crystal & functional & remark & result \\
\hline
Co2FeAl(110) [Fm-3m]/TiAl3(001) [I4/mmm] interface & r2SCAN+rVV10 & - & interface separation energy 3.93 J/m2; shortest distance across the interface 2.38 Å \\
Ag(001)/ZrO2(001) (tetragonal zirconia type) & r2SCAN+rVV10 & - & interface distance d_int 2.15 Å \\
YPt2(110) [Fd-3m]/Gd2Sn2O7(110) [Fd-3m] interface & r2SCAN+rVV10 & this method failed a lab check: work of separation & interface separation energy 2.54 J/m2 \\
PtSb(10-10) [P6_3/mmc]/Bi2Se3(0001) [R-3m] interface & r2SCAN+rVV10 & this method failed a lab check: work of separation & interface separation energy 0.31 J/m2 \\
crystalline Mo3WN4 gate on amorphous Al2O3, with 2 interfacial O atoms per nm² & r2SCAN with HSE06 band edges & a learned potential made the glass; doubtful & p-type SBH 3.764 eV \\
Ca3WO6(001) [P2_1/c]/CuCl(110) [F-43m] heterostructure & r2SCAN+rVV10 with HSE06 band edges & - & valence band discontinuity ΔEv (positive if higher in the film) -1.38 eV; conduction band discontinuity ΔEc (positive if higher in the film) 0.87 eV \\
ScAlN2(100) [Pmc2_1] [wurtzite (11-20)]/Sb2AsS2(20-1) [C2/m] interface & r2SCAN+rVV10 & - & interface separation energy 1.02 J/m2; shortest distance across the interface 2.12 Å; dipole potential step across the interface -1.64 eV \\
Pm-3m VRh3(100) on Pnma Co2Si(001) & r2SCAN+rVV10 & - & interface separation energy 4.82 J/m2; shortest distance across the interface 2.06 Å; work function difference (film minus the substrate) 0.34 eV \\